With ωB97M-V/SMD//B3LYP-D4 with no outer waters, we obtain for the monocation [ScF(OH)(H2O)4]⁺ in water solution (singlet with an octahedral ligand arrangement) a HOMO energy of -10.988 eV, a LUMO energy (may be a diffuse state) of 0.411 eV, a continuum solvation energy of -426.2 kJ/mol and a dipole moment (about the center of mass) of 16.95 D.

With r2SCAN+rVV10, we obtain for Ta(NtBu)(NEt2)3 adsorbed on a free sheet of graphene (molecular adsorbate, areal density 0.68 nm⁻²) a shortest nonbonded distance from adsorbate H to surface C of 2.68 Å and a largest change in Ta-N bond length on adsorption of -0.013 Å.

Calculations on an O atom (bonded to 2 In and 2 Zn; 3.57 Å from the defect) at interstitial H (charge -1; as a hydroxyl; nearest metals Ga at 2.4 Å, Ga at 2.6 Å, Zn at 2.6 Å, In at 2.7 Å and In at 2.8 Å) in In-Ga-Zn oxide (amorphous, 5:1:3 metal atomic ratio) with r2SCAN (remark: not checked against measurements; a learned potential made the glass; it may ionize in a larger cell; metals trap two of the electrons, and in HSE06 such forms are almost never as stable as charge +1; includes a lasting rearrangement of the glass; without the cell's charged background, about 0.2 eV higher per unit of positive charge; with the core hole its sign may differ) yield an initial-state O 1s binding-energy shift (relative to its element's mean in the defect-free film) of -0.13 eV and an initial-state O 1s binding-energy shift (relative to the same atom without the defect) of 0.07 eV.

Calculations on a surface Ru atom (bonded to 9 Ru, and to O of the adsorbate; level with the adsorbate-free surface's top heavy atom) beside reacted AlMe2(OiPr) (split into C4H10AlO (on Ru) and CH3 (on Ru)) on bare (0001)-oriented ruthenium surface (adsorption density 0.99 nm⁻²) with r2SCAN on r2SCAN+rVV10 geometries (remark: other products may be lower) yield a Bader charge of Ru (ground state) of 0.13 e and a Bader charge of Ru (with the core hole, counting its charge) of -0.16 e.

Calculations on the O atom (of those within 4 Å) whose 1s level changes most at an O vacancy (charge +2) in In-Ga-Zn oxide (amorphous, 1:3:6 metal atomic ratio) with r2SCAN with half a core hole (remark: such values missed their lab check; a learned potential made the glass; some sites aren't minima in HSE06; some sites include a lasting rearrangement of the glass) yield an onset of the O K-edge absorption (where the cross-section reaches 0.25 Mb, with 1 eV broadening, calibrated to ZnO's measured peak, mean over the 4 sites where it's bonded to 1 In, 1 Ga and 2 Zn) of 532.07 eV, a centroid of the O K-edge absorption (over 528 to 548 eV, with 1 eV broadening, calibrated to ZnO's measured peak, mean over 17 sites) of 538.88 eV, a centroid of the O K-edge absorption (over 528 to 548 eV, with 1 eV broadening, calibrated to ZnO's measured peak, lowest of 17 sites) of 538.35 eV, a centroid of the O K-edge absorption (over 528 to 548 eV, with 1 eV broadening, calibrated to ZnO's measured peak, highest of 17 sites) of 539.35 eV, a scatter (1σ) of the centroid of the O K-edge absorption (over 17 sites) of 0.27 eV and a centroid of the O K-edge absorption (over 528 to 548 eV, with 1 eV broadening, calibrated to ZnO's measured peak, mean over the 3 sites where it's bonded to 2 Ga and 1 Zn) of 539.07 eV.

Calculations on Li substituting for Hf in monoclinic hafnium oxide [P21/c] (charge -2, spin 1/2, about C1 symmetry, nucleus: O with 1 Li at 1.93 Å and 2 Hf at 1.95 to 2.02 Å, 2.81 Å from the atom with the most spin) with r2SCAN on HSE06 geometries (remark: this charge is never the stable one) yield a quadrupole coupling eQVzz/h of ¹⁷O of 1.49 MHz and a net spin on the atom (in its Voronoi cell) of 0.028 electrons.

With HSE06 (partly with r2SCAN force constants) + T-matrix and Boltzmann transport, we obtain for W substituting for C in 3C-silicon carbide [F-43m] (charge state +4, off-site W (interstitial–vacancy-like), free-carrier scattering neglected, defect concentration 1×10²⁰ cm⁻³) (remark: the same calculation in r2SCAN missed its lab check on dopants that give free carriers; the defect's scattering is probably a little low; may not be converged in the phonon mesh) a lattice thermal conductivity at 300 K (free paths limited by boundaries to 20 nm) of 22.8 W/(m K), a lattice thermal conductivity at 300 K (free paths limited by boundaries to 100 nm) of 38.0 W/(m K) and a lattice thermal conductivity at 300 K (free paths limited by boundaries to 1000 nm) of 49.8 W/(m K).

Calculations on the reaction Y(HCOO)* + HCOOH(g) → Y(HCOO)2* + H* (on O) at a top Y atom (originally bonded to 5 O) on clean bixbyite Y2O3(111) (cell area 1.94 nm²) with RPBE//r2SCAN+rVV10 (remark: not checked against measurements; a state may be metastable) yield a reaction energy of the ligand's uptake of -1.45 eV.

With r2SCAN on HSE06 geometries, we obtain for Si on N's site in wurtzite AlN [P63mc] (charge 0, spin 1/2, about C1 symmetry) a net spin on all the Al atoms of 0.25 electrons, a net spin on all the N atoms of 0.28 electrons and a net spin on all the Si atoms of 0.46 electrons.

Calculations on an O vacancy holding one H (charge 0; as H on metal; the missing O was bonded to 2 Ga and 1 Zn; nearest metals Ga at 1.8 Å, Ga at 1.9 Å, Zn at 2.6 Å, Ga at 3.5 Å and Zn at 3.6 Å) in amorphous In-Ga-Zn oxide (In:Ga:Zn = 1:3:2) with LAK on r2SCAN geometries (remark: not checked against measurements; a learned potential made the glass; this form is never the stable one in HSE06) yield a standard deviation of the whole ESR pattern from In, Ga and H hyperfine splittings of 47.9 mT, a standard deviation of the whole ESR pattern from In, Ga and H hyperfine splittings (without the nucleus that adds most) of 32.6 mT and a participation ratio of the spin (as a share of a cell of about 170 atoms) of 0.050.

Calculations on diffusion of F toward the bulk at the Al/Sc-terminated Al3Sc(111) surface (1.1 F nm⁻², initial state: lowest-energy site ≤ 2.15 Å deep, final state: lowest-energy site 2.15–4.3 Å deep) with RPBE + harmonic transition-state theory on rescaled rev-vdW-DF2 geometries and vibrations (remark: not checked against measurements) yield a log10 of the rate constant in s⁻¹ (200 °C) of 8.6, a log10 of the rate constant in s⁻¹ (300 °C) of 9.3 and a log10 of the rate constant in s⁻¹ (400 °C) of 9.8.

With a collision-limit estimate on PBE0-D3(BJ), we obtain for the gas-phase reaction AlCl2(OtBu) → AlCl2 + OtBu (remark: not checked against measurements) a log10 of an upper bound on the high-pressure rate constant in s⁻¹ (200 °C) of -30.4, a log10 of an upper bound on the high-pressure rate constant in s⁻¹ (300 °C) of -21.6 and a log10 of an upper bound on the high-pressure rate constant in s⁻¹ (400 °C) of -15.5.

With RPBE//rev-vdW-DF2, we obtain for the reaction Co(CO)* → Co* + CO* on Si-terminated CoSi2(111) precovered with 2.7 Co per nm² (A = 1.12 nm²) (remark: this method puts whole depositions too far uphill; the program warned about an electronic state) a reaction energy (each species adsorbed separately) of -0.08 eV.

With B2GP-PLYP-D3(BJ)//ωB97X-D3(BJ), we obtain for the gas-phase electron-impact dissociative ionization e + FeF3 → FeF2⁺ + F + 2e (remark: not checked against measurements) a thermochemical threshold energy at 0 K of 14.33 eV.

Calculations on non-polar orthorhombic (Pbcn) HfO2 with Ce on 6.25% of the cation sites (stress-free, one quasi-random Hf30Ce2O64 cell) with PBEsol yield a shortest edge of the pseudocubic cell of 4.945 Å, a middle edge of the pseudocubic cell of 5.214 Å and a longest edge of the pseudocubic cell of 5.705 Å.

With r2SCAN+rVV10, we obtain for wurtzite Al0.67Sc0.33N with Gd on 12.5% of the cation sites (stress-free, one quasi-random Al26Sc16Gd6N48 cell, uniform polarization reversal through the layered hexagonal structure) (remark: this method missed its lab check; real films switch at far lower fields) an intrinsic coercive field from the path's steepest slope (forward) of 14.2 MV/cm and an intrinsic coercive field from the path's steepest slope (backward) of 13.6 MV/cm.

With r2SCAN+rVV10, we obtain for the reaction Hf-N + NH3 → Hf-NH2 + H-N of one molecule with one Hf-N bond in a-Hf2Si2O5N2 (attack on Hf bonded to 6 O and 1 N, cleaving one typical 2.33 Å bond to N that carries 1 Si and 3 Hf, at 90°, 101° and 114° to that bond) (remark: barely checked against measurements; a learned potential made the glass; other bonds change too; probably about 0.2 eV too low, to judge by coupled cluster on molecules; the search is unsure in glasses with a metal; includes the molecule's move from another atom, where it may react more easily) an activation barrier (from the molecule's lowest state beside the bond) of 1.35 eV.

With ωB97M-V//r2SCAN+rVV10, we obtain for HCOOH on α-cristobalite SiO2 (101) with 4.9 CH3 groups bonded to Si per square nanometre (molecular adsorbate, areal density 0.61 nm⁻²) (remark: not checked against measurements) an adsorption energy (negative if bound) of -0.47 eV.

With scalar-relativistic Hartree-Fock, we obtain for a pair of neutral Cr atoms in vacuum (ΔE = E_pair − ΣE_atom, lowest electronic state identified) (remark: not checked against measurements) an interaction energy (0.2 Å apart) of 10723.6 eV, an interaction energy (0.25 Å apart) of 6574.7 eV, an interaction energy (0.3 Å apart) of 4204.0 eV, an interaction energy (0.35 Å apart) of 2818.8 eV, an interaction energy (0.4 Å apart) of 1980.3 eV and an interaction energy (0.45 Å apart) of 1446.8 eV.

Calculations on the aqueous conversion of [Al(HSO3)(OH)(H2O)4]⁺ (octahedral, singlet, ligand bound by 1 O, protonated at O) to [Al(SO3)(H2O)5]⁺ (octahedral, singlet, ligand bound by 1 O) (balanced by liquid water; ligand, in any protonation state: sulfite) with ωB97M-V/SMD//B3LYP-D4 with no outer waters (remark: not checked against measurements) yield a standard Gibbs energy change at 25 °C of 0.8 kJ/mol.

Calculations on the product complex of the gas-phase ligand exchange MoF6 + AlI3 → MoF5I + AlFI2 (singlet) with PBE0-D3(BJ)//ωB97X-D3(BJ) (remark: not checked against measurements) yield an enthalpy at 298 K relative to the separated reactants of -61.4 kJ/mol.

Calculations on gaseous AsCl2(SMe)⁻ (doublet, anion of: dichloro(methanethiolato)arsine) with ωB97X-D3(BJ) yield a zero-point energy of 1.122 eV, a lowest harmonic wavenumber of 28 cm-1 and a highest harmonic wavenumber of 3186 cm-1.

Calculations on the gas-phase dissociative electron attachment e⁻ + CH3CHF2 → CHF2⁻ + CH3 (parent molecule: 1,1-difluoroethane) with B2GP-PLYP-D3(BJ)//ωB97X-D3(BJ) (remark: not checked against measurements) yield a thermochemical threshold energy at 0 K of 3.41 eV.

With rev-vdW-DF2 on r2SCAN+rVV10 geometries, we obtain for one Nb atom on free-standing monolayer h-BN with a V_B + 3 O complex (single B vacancy, 3 rim atoms replaced by O) (remark: the same calculation in r2SCAN+rVV10 missed its lab check) a binding energy (at its deepest site, against the free atom, positive if bound) of 1.84 eV, an energy relative to the free atom (at the transition state for passing through) of -0.15 eV, an energy relative to an adatom on the pristine sheet (at its deepest site) of -0.81 eV and an energy relative to an adatom on the pristine sheet (at the transition state for passing through) of 0.89 eV.

With r2SCAN, we obtain for a Ga atom (bonded to 4 O at 1.83 to 1.89 Å) in amorphous Ga2O3 (undefected host, quenched structure no. 1) (remark: such values missed their lab check; a learned potential made the glass) a quadrupole coupling C_Q of ⁷¹Ga of -7.9 MHz and a field-gradient asymmetry η of 0.38.

Calculations on a substitutional nitrogen impurity (N_O) in amorphous In-Ga-Zn-O of composition In:Ga:Zn = 3:2:1 (EF at CBM, vs. ½N2 and ½O2, original O-site coordination: 1 Zn (2.01 Å) + 2 In (2.04, 2.10 Å)) with DD-PBE0 (remark: a learned potential made the glass; not checked against measurements, and a related check on crystals missed; a single hole may be bound too weakly; one site in one model) yield a formation energy (charge 0) of 4.57 eV.

With rev-vdW-DF2, we obtain for the bond scission of adsorbed CHCHO that gives C2H2* and O* on molybdenum (110) (remark: not checked against measurements) a reaction energy (each species adsorbed separately) of -2.37 eV.

With r2SCAN-D4//ωB97X-D3(BJ), we obtain for the process ZrH2Cl2(g) + e⁻ → ZrHCl2(g) + H⁺(g) + 2e⁻ (remark: not checked against measurements) a thermochemical threshold energy at 0 K of 16.53 eV.

Calculations on the process that consumes Mo(CO)6(g), 2 SiHCl3(g) and 2 H2(g) to deposit MoSi2(s) and evolve 6 CO(g) and 6 HCl(g) with rev-vdW-DF2 (remark: this method missed its lab check, putting depositions too far uphill) yield an electronic reaction energy of 8.10 eV, a reaction free energy with each gas at 1 bar (200 °C) of 3.06 eV, a reaction free energy with each gas at 1 bar (300 °C) of 2.09 eV and a reaction free energy with each gas at 1 bar (400 °C) of 1.12 eV.

Calculations on HF adsorbed on the Al/Co-terminated CoAl(110) surface with detailed balance with unit sticking on rev-vdW-DF2 (remark: this method missed its lab check on binding energies) yield a log10 of the desorption rate constant in s⁻¹ (200 °C) of 11.5, a log10 of the desorption rate constant in s⁻¹ (300 °C) of 11.8 and a log10 of the desorption rate constant in s⁻¹ (400 °C) of 12.0.

With HSE06, we obtain for interstitial O in a stack of orthorhombic Hf0.5Zr0.5O2 between W(001) electrodes with 6.0 more O per nm² (at interface 2, within the outer electrode plane, coverage 7.5×10¹³ cm⁻²) (remark: one site in one model; includes a wider rearrangement of the stack; not checked against measurements) a formation energy at the electrode's Fermi level (against O2 molecules) of -3.05 eV.

Calculations on Ti(HI)N adsorbed on the N/Ti-terminated TiN(100) surface with rev-vdW-DF2 (remark: this method missed its lab check) yield a formation energy (against Ti(s), HI(g), NH3(g) and H2(g)) of 0.27 eV.